{"compound": "FeIn₂SiSe₆", "space_group": "P2₁", "method": "r²SCAN+rVV10", "density [g/cm³]": 4.92, "energy above competing phases [meV/atom]": 40, "cohesive energy [eV/atom]": 3.66}
{"compound": "CaScTe₂", "space_group": "P6₃/mmc", "method": "r²SCAN+rVV10", "density [g/cm³]": 4.97, "energy above competing phases [meV/atom]": 130, "cohesive energy [eV/atom]": 4.37, "states at Fermi level [per eV per atom]": 0.32}
{"compound": "Zn₂Sb₂S₅", "space_group": "P2", "method": "r²SCAN+rVV10", "density [g/cm³]": 3.96, "energy above competing phases [meV/atom]": 73, "cohesive energy [eV/atom]": 3.24}
{"compound": "GaMoO2", "space_group": "P21/m", "method": "DFT (r2SCAN)", "density [g/cm³]": 6.88, "energy above competing phases [meV/atom]": 106, "cohesive energy [eV/atom]": 5.15, "states at Fermi level [per eV per atom]": 0.10}
{"compound": "Zn₂HfO₄", "space_group": "Pbca", "method": "DFT (r2SCAN)", "density [g/cm³]": 7.81, "energy above competing phases [meV/atom]": 90, "cohesive energy [eV/atom]": 5.43}
{"compound": "NaCr₃O₈", "space_group": "P2₁/c", "method": "r²SCAN+U", "density [g/cm³]": 3.24}
{"compound": "CrMoO4", "space_group": "C2/m", "method": "r²SCAN+U", "density [g/cm³]": 4.78}
{"compound": "Ba₄Ti₃V(BO₃)₈", "space_group": "R3̄c", "method": "r²SCAN+rVV10", "density [g/cm³]": 4.27, "energy above competing phases [meV/atom]": 22, "cohesive energy [eV/atom]": 6.72}